Within MACE-MPA-0 (machine-learned potential), natrite (Na2CO3) is found to have a ΔH_f of -1.89 eV atom⁻¹. In the lab, it shows a formation enthalpy of -1130.7 kJ/mol (298.15 K).

Within r2SCAN, Li2Pd4BiAsO8 (P4mm) (remark: doubtful: it includes the strain energy of another functional's geometry) is found to have a ΔE_mix vs. P4/nmm LiPd2BiO4 and P4/nmm LiPd2AsO4 of -1.033 meV per atom.

The (0 1 0) surface of Pb2O3 (No. 63) (16.6 Å thick film) was studied in vdW-DF2, where its electron affinity χ equals 4.25 eV.

The (0 1 0) surface of Al4P3As (No. 8) (5.9 Å thick film) was studied in PBE0@PBE (remark: doubtful: the step to a band edge, which was taken from another method's bands, may not hold here), where its computed direct gap E_g,dir equals 1.690 eV.